Simulation summary

amorphous In-Ga oxide (In:Ga = 1:1), Ga atom (bonded to 4 O at 1.85 to 1.89 Å) (the lower in coupling of 2 such), defect-free, quenched sample 5 by r²SCAN (remark: such values missed their lab check; a learned potential made the glass) => ⁷¹Ga C_Q -9.8 MHz, EFG asymmetry parameter η 0.27
reaction Al(N(CH3)2)3* → Al(N(CH3)2)2* + N(CH3)2* on Al/Ni-terminated NiAl(110) precovered with 6.1 Cl per nm², 1.64 nm² cell by harmonic transition-state theory on RPBE//rev-vdW-DF2 (remark: the layer rearranges into a higher form than its reference, and a lower one may exist; the search may have missed a lower arrangement of the layer; may be too fast, as any rise to the separated fragments isn't counted) => log10 γ (reaction probability per gas-phase collision with the surface, no blocking by the layer, 300 °C) -16.5
amorphous In-Zn-O with In:Zn = 1:5, O atom (bonded to 4 Zn; 3.49 Å from the defect) at interstitial H (charge -1; as a hydroxyl; nearest metals Zn at 2.4 Å, Zn at 2.6 Å, Zn at 2.7 Å, Zn at 2.9 Å and Zn at 3.0 Å) by LAK on r2SCAN geometries (remark: such values missed their lab check; a learned potential made the glass; it may ionize in a larger cell; metals trap two of the electrons, and in HSE06 such forms are almost never as stable as charge +1) => oxygen-17 quadrupolar coupling C_Q -1.17 MHz
baddeleyite (zirconium(IV) oxide), zirconium-site barium, charge -1, spin 1/2, about C1 symmetry, nucleus: Zr with 7 O at 2.01 to 2.74 Å, 2.74 Å from the atom with the most spin by DD-PBE0 on HSE06 geometries (remark: this charge is never the stable one; the isotropic part lacks core polarization) => axial hyperfine parameter b of ⁹¹Zr (defined by A∥ = a + 2b) 0.29 MHz
the reaction HI* → H* + I* on Ru(0001) precovered with 6.9 CH3 per nm², 1.02 nm² cell by harmonic transition-state theory on RPBE//rev-vdW-DF2 (remark: the saddle has no imaginary mode on a rigid slab; any barrier to entering the layer is left out; the saddle is mainly another motion than the bond's breaking) => log10 γ (reaction probability per gas-phase collision with the surface, no blocking by the layer, 300 °C) -10.5
bond scission of adsorbed SiICH3 that gives CH3* and SiI* on the Si-terminated (110) surface of Mo5Si3 by harmonic transition-state theory on r2SCAN+rVV10//rev-vdW-DF2 (remark: the same calculation in rev-vdW-DF2 missed its lab check on barriers) => base-10 logarithm of the forward reaction rate constant in s⁻¹ at 200 °C -4.6, base-10 logarithm of the forward reaction rate constant in s⁻¹ at 300 °C -1.7, base-10 logarithm of the forward reaction rate constant in s⁻¹ at 400 °C 0.4, log10 of the reverse rate coefficient in s⁻¹ per surface site at 300 °C, for unit coverages of the reacting species 0.9
clean TiN(100) surface, Cl atom (bonded to W, and to Ti of the surface; Cl-W 2.41 Å, Cl-surface Ti 2.43 Å; one of 2 alike) of intact adsorbed WOCl4, coverage 0.86 per nm² by PBEsol ΔSCF on r2SCAN+rVV10 geometries (remark: its lab check passed, but had no case like this) => BE(Cl 2p3/2) relative to the Fermi edge with single-line experimental calibration 199.34 eV
initially bare tetragonal SrTiO3(001), TiO2-ended, after replacing 2.5 O per nm² by 2 Br each, 1.21 nm² cell by r2SCAN+rVV10 (remark: a rebuilt layer, which a real surface needn't reach; from a provisional projection) => ⟨ICOHP⟩ of intact Ti–O back bonds, before modification, surface Ti sites taking up 1 added Br -4.82 eV, post-modification mean ICOHP of surviving back bonds to O at surface Ti bonded to 1 added Br -4.68 eV
amorphous InGaZnO_x (In/Ga/Zn molar ratio 1/1/2), O atom (bonded to 2 In and 1 Zn; to 2 In and 2 Zn without the defect; 3.93 Å from the defect) at interstitial H (charge -1; as a hydroxyl; nearest metals Zn at 2.4 Å, Zn at 2.4 Å, Zn at 2.5 Å, Zn at 2.8 Å and In at 2.9 Å) by r²SCAN (remark: such values missed their lab check; a learned potential made the glass; it may ionize in a larger cell; metals trap two of the electrons, and in HSE06 such forms are almost never as stable as charge +1; includes a lasting rearrangement of the glass) => oxygen-17 quadrupolar coupling C_Q 3.29 MHz, EFG asymmetry parameter η 0.78
wurtzite AlN (P63mc), Mg on Al's site next to Mg on Al's site, charge -1, spin 1/2, about Cs symmetry, nucleus: Mg with 4 N at 1.99 to 2.14 Å, part of the defect, 2.14 Å from the atom with the most spin by DD-PBE0 on HSE06 geometries (remark: the isotropic part lacks core polarization) => isotropic HFCC of magnesium-25 4.98 MHz, axial component b of the ²⁵Mg hyperfine tensor (A∥ = A_iso + 2b) -1.77 MHz
the product complex of the gas-phase ligand exchange PtH3F3 + AlH3 → PtH4F2 + AlH2F, triplet by r2SCAN-D4//ωB97X-D3(BJ) (remark: not checked against measurements; a species has a lower, rearranged form; strong spin-orbit coupling is left out) => enthalpy minus the summed enthalpies of the isolated reactants, all at 298 K -628.5 kJ mol⁻¹
shorted metal-ferroelectric-metal structure of Pca2_1 Hf0.5Zr0.5O2(001) with Mo(110) as top and bottom electrodes, 8 cation planes thick, ordered alloy, bcc Mo strained to fit the film, abrupt single-domain model, polarization counted from cubic fluorite, with Ti in place of the metal of the electrode's first plane at its top interface, polarized away from the top interface by spin-polarized r2SCAN+rVV10 on geometries relaxed without spin (remark: the same calculation in HSE06 missed its lab check) => Schottky barrier for electrons ΦBn (P away from the contact) 1.07 eV, electron Schottky barrier height with polarization pointing toward the interface 1.63 eV, hole Schottky barrier height with polarization pointing away from the interface 3.54 eV, hole Schottky barrier height with polarization pointing toward the interface 2.99 eV
CuCl + GeH4 → CuH + GeH3Cl (gas-phase ligand exchange) by ωB97X-D3(BJ) => Cu–H internuclear separation for the new bond in the first-listed product 1.49 Å, BO_Mayer(Cu–H) of the new bond in product 1 1.02, Hirshfeld charge q(Cu) in the first product 0.20 e, r(Ge–Cl) for the bond formed in the second product 2.15 Å, Mayer bond index for the Ge-Cl bond formed in the second product 1.01, Hirshfeld charge at the Ge center of the second product 0.33 e
polar orthorhombic (Pca21) ZrO2 with Be on 3.12% of the cation sites and compensating vacancies on 1.56% of the O sites, (001) film at 0% biaxial strain, one quasi-random Zr31BeO63 cell, uniform polarization reversal with the polar and spacer layers swapping roles by r2SCAN+rVV10 => average displacement of the anions with respect to the cations 0.493 Å, effective charge per anion over the polarization reversal path -2.02 e
AlH2F–H bond-breaking step AlH3F* → AlH2F* + H* on Al-terminated D023-ZrAl3(110) by r2SCAN+rVV10//rev-vdW-DF2 (remark: this method puts whole depositions too far uphill) => reaction energy at infinite separation of the adsorbed species -0.32 eV
the reaction SiH2I2* → SiH2I* + I* on Mo/Si-terminated tetragonal MoSi2(110) by harmonic transition-state theory on r2SCAN+rVV10//rev-vdW-DF2 (remark: the same calculation in rev-vdW-DF2 missed its lab check on barriers; it probably has a faster way to split; further bonds break past the saddle) => base-10 logarithm of the forward reaction rate constant in s⁻¹ at 200 °C 10.7, base-10 logarithm of the forward reaction rate constant in s⁻¹ at 300 °C 11.0, base-10 logarithm of the forward reaction rate constant in s⁻¹ at 400 °C 11.3, log10 of the reverse rate coefficient in s⁻¹ per surface site at 300 °C, for unit coverages of the reacting species 10.3, common logarithm of the reaction probability per molecule striking the surface from the gas at 300 °C 0.0
AbC/AcB structure of antiparallel (AP) bilayer GeI2, sites lettered from the bottom, anions in capitals by HSE06 on r2SCAN+rVV10 geometries (remark: not checked against measurements) => calculated bandgap 2.7 eV
Li/Hf co-substituted AlN in the layered hexagonal phase, kept flat, with cation-site fractions of 2.08% and 4.17%, respectively, stress-free, one quasi-random Al45Hf2LiN48 cell by HSE06 on r2SCAN+rVV10 geometries (remark: not checked against measurements) => energy relative to the wurtzite-type (B4) structure 173.6 meV per formula unit
wurtzite-structure AlN containing 8.33 at.% calcium and 8.33 at.% zirconium relative to total cations, (0001) film at -2% biaxial strain, one quasi-random Al40Ca4Zr4N48 cell, uniform polarization reversal through the layered hexagonal structure by PBEsol (remark: not checked against measurements) => polarization switching barrier 465.0 meV per formula unit, total energy change on polarization reversal with the dopant configuration frozen 16.9 meV per formula unit, half of the polarisation reversal 2P_s along the c-axis 132.2 μC/cm²
N diffusing outward at the Mo(111) surface, the most weakly bound atom of an adsorbed layer of 5.8 N atoms/nm² (3 per cell), with the others left on the surface, from its most stable site up to 2.15 Å deep to that on the surface by r2SCAN+rVV10 on rescaled rev-vdW-DF2 geometries (remark: not checked against measurements) => Ea (overall, without ZPE) 1.51 eV
CHCCHC(ads) → CHCCH(ads) + C(ads) on Rh(100) by optB88-vdW//rev-vdW-DF2 (remark: the same calculation in rev-vdW-DF2 missed its lab check) => barrier height from the adsorbed reactant to the transition state 0.90 eV
(100) face of silicon, 2×1 reconstructed and covered with one hydrogen per dimer atom, after 6.8 hydrogen atoms per square nanometer are swapped for iodine, recoil ejection of SiI from the surface, kick along the outward normal to the group SiI as a whole, which has 3 Si-Si bonds to the surface and whose Si lies 2.45 Å below the highest atom, 1.18 nm² cell at 0 K, one trajectory after a recoil of 27.43 eV, the departing fragment being the kicked atoms with any ligands that hung on them, less any that have broken away by r2SCAN molecular dynamics => perpendicular kinetic energy of the ejecting fragment, t = 9.01 fs 26.52 eV, perpendicular kinetic energy of the ejecting fragment, t = 18.32 fs 24.49 eV, perpendicular kinetic energy of the ejecting fragment, t = 27.76 fs 22.55 eV, perpendicular kinetic energy of the ejecting fragment, t = 37.35 fs 21.46 eV, perpendicular kinetic energy of the ejecting fragment, t = 47.11 fs 20.65 eV, perpendicular kinetic energy of the ejecting fragment, t = 57.09 fs 19.88 eV
ordered In0.25Al0.75As (P-43m, cubic), aluminum-site bismuth, an ordered alloy by r2SCAN with HSE06 band edges => most positive stable charge 2 e, lowest stable defect charge state 0.00 e
amorphous Ga-Zn-O with Ga:Zn = 2:1, O atom (bonded to 3 Ga at 1.88 to 1.90 Å), defect-free, quenched sample 4 by HSE06 on r2SCAN geometries (remark: such values missed their lab check; a learned potential made the glass) => oxygen-17 quadrupolar coupling C_Q 6.20 MHz
the aqueous cleavage of the Si-N bond of Si(NH2)F2-N(SiH3)2 (a cluster model of silicon nitride) by water (helped by H3PO4), 3 further explicit waters, etchant at 1 mol/L, associative path by ωB97M-V/C-PCM//B3LYP-D4 (remark: this method missed its lab check) => Gibbs free energy change at 25 °C from the separated reactants to transition state 1 (Si-O bond-forming step) 36.5 kJ mol⁻¹
bare In0.5Ga0.5As(110), etch step HF(g) → F (on 1 Ga) + H (on 1 As) (HF splitting its H-F bond, starting over Ga and As), 1.46 nm² cell by r2SCAN+rVV10 (remark: its k-points omit Γ, so the gap may be too wide; the alloy is an ordered stand-in) => slab HOMO energy vs. vacuum before the reaction step -5.39 eV, slab LUMO energy vs. vacuum before the reaction step -3.75 eV
quartz (silicon(IV) oxide) (P3221, trigonal), pair made of an oxygen vacancy and oxygen-site sulfur, charge -1, spin 1/2, about C1 symmetry, nucleus: O with 2 Si at 1.60 to 1.62 Å, 3.17 Å from the atom with the most spin by r2SCAN on HSE06 geometries (remark: a lower, rearranged state exists; in a test radical the isotropic part was over 25% off the all-electron value) => ¹⁷O Fermi contact term -22.7 MHz, electron–nuclear dipolar coupling constant T for ¹⁷O (A∥ = A_iso + 2T) -1.75 MHz
bare Ti(0001), ordered monolayer of the thiol C12H26S (R-SH → RS* + ½ H2, R = dodecyl) by optB88-vdW on rev-vdW-DF2 geometries (remark: not checked against measurements; r2SCAN+rVV10's magnetism here may be an artefact; a small difference, which magnifies errors; at one density or more, without spin, though the layer may be magnetic) => incremental reaction energy per added molecule (3.85 → 4.49 nm⁻², negative if exothermic) -3.5 eV, incremental reaction energy per added molecule (4.49 → 5.39 nm⁻², negative if exothermic) -4.5 eV
amorphous InGaZnO_x (In/Ga/Zn molar ratio 5/1/6), H atom (of a hydroxyl; nearest O at 0.986 and 2.78 Å; its O has Zn at 2.03 Å (which has 4 O), In at 2.28 Å (5 O), In at 2.28 Å (5 O)) at an O vacancy holding two H (charge 0; as one H on metal and a hydroxyl; the missing O was bonded to 2 In and 1 Ga; nearest metals Ga at 1.9 Å, In at 2.3 Å, In at 2.5 Å, Zn at 3.2 Å and Zn at 3.8 Å) by HSE06 on r2SCAN geometries (remark: such values missed their lab check, which had only other elements; a learned potential made the glass; it may ionize in a larger cell) => ²H quadrupolar coupling constant (C_Q) 0.244 MHz, EFG asymmetry parameter η 0.02
acetic acid adsorbed on fluorinated bixbyite Y2O3(111), with 9.3 F per nm², coverage 0.52 per nm², reacted: split into C2H3O2 (on Y) and H (on O), 1 O-H bond opened by HSE06-D3//r2SCAN+rVV10 (remark: not checked against measurements; one of several forms of this termination; other products may be lower) => adsorption energy with surface reaction, referenced to the gas-phase molecule (exothermic negative) -1.65 eV
solid Mo(C2HF2N)(CO)5 (C2HF2N has SMILES [C-]#[N+]C(F)F), molecular crystal, space group P-1, 2 formula units per primitive cell, hypothetical packing copied from the Cr analogue by rev-vdW-DF2 (remark: this method missed its lab check on differences between like compounds; melting and decomposition are ignored; this method overstates metal-organics' vapor pressures, on average over tenfold; a very soft mode may overstate the entropy and pressure; this functional's sublimation energies depend on the pseudopotentials) => log10(p_vap/Pa) at -25 °C 1.3
O-doped Σ9 (114)[1-10] symmetric tilt grain boundary in bcc W, interstitial, 2.35 solute atoms per nm² by PBEsol + Landauer transport (remark: the same calculation in r2SCAN missed its lab check on pure metals' clean boundaries; the functionals differ widely on the added resistance; may not be converged) => added area-specific resistance vs. the undoped boundary 0.11 fΩ m², ASR (area-specific resistance) 1.34 fΩ m², average reflection probability R 56.1 %, area-normalised Landauer conductance, G/A 0.4182 ×10¹⁵ S/m²